Calculated properties

Formula; Symmetry; Functional; Remark; Result
GaZn2SbN4; #164; r2SCAN+rVV10; -; incompressibility 189 GPa
Pb3Zr4C2; #187; r2SCAN; -; "rigidity modulus 58 GPa; Young's modulus (Y) 143 GPa"
Cd5Mg19Te23; #38; a fit to the RPA's screening (on r2SCAN's bands); -; inverse screening length μ 1.09 Å⁻¹
Ga2ZnCu5; #25; r2SCAN; -; "density 8.70 g/cm3; E_compound − E_competing phases 17 meV atom⁻¹; cohesive energy (E_coh) 3.43 eV atom⁻¹; D(E_F) 0.27 per eV per atom"
Zn2Nd2SbAsO2; #10; HSE06; 4f levels left out; calculated band-gap energy 1.00 eV
GaCoNb4; #65; r2SCAN; -; average vacancy-set energy 2.26 eV
TiGaCsO4; #33; HSE06; -; calculated band-gap energy 5.96 eV
Al3Cu2Li3Se6I2; #217; HSE06; -; calculated smallest direct gap 2.95 eV